Formula  Symmetry  Case  Method  Remark  Result
ZrHfO₄  #119  substitutional fluorine impurity at the oxygen site (F_O) (next to 1 Hf and 2 Zr), 25% F  PBEsol  doubtful  c-axis lattice parameter 10.68 Å; relative variation of the volume per atom 4.247 %
MoW₂(010) slab  #65  9.5 Å film  PBE  -  surface formation energy 3.62 J m⁻²
FeB-type HfSi(100) slab  #62  17.0 Å film  PBE  -  density of states within about 0.2 eV of the Fermi energy 0.435 states/eV per atom
Ta₂HfC₃  #71  substitutional silicon impurity at the carbon site (Si_C) (site 1 of 2), under -1.5% of biaxial strain in the (001) plane ({110} on the underlying cubic axes), 1 in 15  PBEsol  doubtful: it includes the strain energy of another functional's geometry  substitutional energy 4.29 eV
B2 ScMg(110) slab  -  5.0 Å film  LDA  doubtful  Fermi-level density of states 1.568 states/eV per atom
CaBaSi₄(110) slab  #20  13.0 Å film  PBE  doubtful: it includes the strain energy of another functional's geometry  surface formation energy 0.68 J m⁻²
Mg₅Se₂Te₃(100) slab  #12  13.7 Å film  rSCAN  -  ionization potential 5.47 eV
Cs2SnI6  Fm-3m  Ta substituting for Sn, 1 in 4  LDA  doubtful: it includes the strain energy of another functional's geometry  substitutional energy -0.65 eV